vdW-DF-cx predicts that LaIrPtSi<sub>2</sub>(100) in P4/nmm (slab thickness = 4.2 Å) (remark: doubtful: it includes the strain energy of another functional's geometry) has a surface energy of 1.9 J/m2.
PBEsol predicts that Heusler TiCo<sub>2</sub>Al(110) (slab thickness = 6.1 Å) has a surface energy of 2.4 J/m2.
TM gives the (010) surface of RhZn2Ga in P21/m (4.1 Å film) (remark: doubtful: it includes the strain energy of another functional's geometry) a surface energy of 1.6 J/m2.
PBEsol gives Mn<sub>2</sub>Fe<sub>3</sub>Al<sub>3</sub>(010) in Immm (slab thickness = 5.9 Å) (remark: doubtful) a surface energy of 2.6 J/m2.
r2SCAN gives HgGe<sub>2</sub>S<sub>2</sub>(11-20) in R-3m (slab thickness = 7.1 Å) a surface energy of 0.3 J/m2.
PBEsol predicts that CsRbY<sub>2</sub>Se<sub>4</sub>(11-20) in P-6m2 (slab thickness = 10.4 Å) has a surface energy of 0.6 J/m2.
LDA predicts that the (010) surface of CaTi2WO8 in C2/m (9.6 Å film) (remark: doubtful: it includes the strain energy of another functional's geometry) has a surface energy of 1.2 J/m2.
HSE06 predicts that BaMg<sub>3</sub>(0001) in P6<sub>3</sub>/mmc (slab thickness = 10.7 Å) (remark: doubtful: it includes the strain energy of another functional's geometry) has a surface energy of 0.4 J/m2.
PBEsol gives the (11-20) surface of Tl<sub>2</sub>GeF<sub>6</sub> (thallium hexafluorogermanate) in P-3m1 (slab thickness = 11.6 Å) a surface energy of 0.2 J/m2.
PBEsol gives the (010) surface of U2SbAsSe2 in P21/m (6.0 Å film) a surface energy of 1.1 J/m2.
PBEsol predicts that MgY<sub>2</sub>CoO<sub>6</sub>(11-20) in R-3 (slab thickness = 5.4 Å) has a surface energy of 1.2 J/m2.
LDA gives Rb<sub>2</sub>MoO<sub>2</sub>S<sub>2</sub>(001) in C2/c (slab thickness = 4.2 Å) (remark: doubtful: it includes the strain energy of another functional's geometry) a surface energy of 0.2 J/m2.